rev-vdW-DF2 gives cyclo-CCHCHCHCHCH_ads at the Ir(111) surface a nearest-neighbour C_ads–Ir_surf distance of 2.00 Å and a largest C-C bond length inside the adsorbate of 1.48 Å.

rev-vdW-DF2 predicts that CH2CCHCCH adsorbed on Al/Ir-terminated IrAl(110) has a nearest-neighbour C_ads–Ir_surf distance of 2.06 Å, a nearest-neighbour C_ads–Al_surf distance of 2.02 Å, a max. C-H bond length (adsorbate) of 1.10 Å and a largest C-C bond length inside the adsorbate of 1.47 Å.